DFT results

Formula; Case; Functional; Remark; Result
α-quartz silica; H_i-O_i pair, charge +1, atom: O with 1 H at 1.00 Å and 1 O at 1.46 Å, part of the defect; r²SCAN; -; O Bader charge q (ground state) -0.61 e
hydroxylated m-HfO2(-111) with terminal and bridging OH coverages of 2.3 and 2.3 nm⁻²; "surface O atom (bonded to 2 Hf; 0.7 Å below the adsorbate-free surface's top heavy atom) beside the adsorbed product of the step O-H* + (O)2Hf(NEtMe)2* → (O)3Hf(NEtMe)* + HNEtMe (earlier: Hf(NEtMe)4 binds at O-H and loses NEtMe as HNEtMe, then the grafted group loses NEtMe as HNEtMe to another O-H), coverage 0.76 per nm²"; r2SCAN on r2SCAN+rVV10 geometries; the product may have lower forms; "ground-state QTAIM charge of O -1.20 e; Bader atomic charge q(O) in the core-hole final state, hole charge counted -0.72 e"
bare (0001) surface of α-Al2O3; "surface O atom (bonded to 4 Al; level with the adsorbate-free surface's top heavy atom) beside reacted NF3 (split into NO (with O from the slab, with no bond to the surface) and 3 × F (on Al)), coverage 0.73 per nm²"; r2SCAN on r2SCAN+rVV10 geometries; other products may be lower; "ground-state QTAIM charge of O -1.68 e; Bader atomic charge q(O) in the core-hole final state, hole charge counted -0.96 e"